Computed values

With r²SCAN+rVV10, we obtain for an isolated slab with 12 metal-atom layers built from bulk ferroelectric Pca21 HfO2 in the (110) orientation (polar axis c, bare) (remark: this method missed its lab check) a percentage change from bulk in the separation of cation layers 1 and 2 (labelled from the surface inwards, mean of upper and lower faces) of -17.2 %, a percentage change from bulk in the separation of cation layers 2 and 3 (labelled from the surface inwards, mean of upper and lower faces) of 7.5 %, a percentage change from bulk in the separation of cation layers 3 and 4 (labelled from the surface inwards, mean of upper and lower faces) of -4.5 %, a percentage change from bulk in the separation of cation layers 4 and 5 (labelled from the surface inwards, mean of upper and lower faces) of 1.7 %, a percentage change from bulk in the separation of cation layers 5 and 6 (labelled from the surface inwards, mean of upper and lower faces) of -1.1 % and a percentage change from bulk in the separation of cation layers 6 and 7 (labelled from the surface inwards, mean of upper and lower faces) of 0.6 %.

Calculations on a substrate-free Hf0.5Zr0.5O2 film 6 cation layers thick, cut parallel to the (100) plane of the antipolar Pbca crystal (indexed on a 10.0 × 5.2 × 5.1 Å cell, Hf and Zr in alternate planes, with 3 H2O taken up on each face per 27 Å² cell) with r²SCAN+rVV10 (remark: not checked against measurements; some molecules are loosely bound and turn easily; sensitive to the arrangement of H) yield a relaxation of the metal-layer spacing d_1,2 compared with the bulk crystal (first layer on the side with the higher vacuum energy level) of -0.2 %, a relaxation of the metal-layer spacing d_2,3 compared with the bulk crystal (first layer on the side with the higher vacuum energy level) of -0.1 %, a relaxation of the metal-layer spacing d_3,4 compared with the bulk crystal (first layer on the side with the higher vacuum energy level) of 0.1 %, a relaxation of the metal-layer spacing d_4,5 compared with the bulk crystal (first layer on the side with the higher vacuum energy level) of -0.1 % and a relaxation of the metal-layer spacing d_5,6 compared with the bulk crystal (first layer on the side with the higher vacuum energy level) of -0.4 %.

With r²SCAN+rVV10, we obtain for an isolated slab with 4 metal-atom layers built from bulk ferroelectric Pca21 ZrO2 in the (111) orientation (polar axis c, 1×2 cell, with 1 × (O²⁻ added on the positive face and O²⁻ taken off on the negative face) per 92 Å² cell) (remark: not checked against measurements) a percent change in the distance between cation planes 1 and 2 with respect to the bulk (counting from the positively polarized surface) of -0.6 %, a percent change in the distance between cation planes 2 and 3 with respect to the bulk (counting from the positively polarized surface) of 0.0 % and a percent change in the distance between cation planes 3 and 4 with respect to the bulk (counting from the positively polarized surface) of -0.1 %.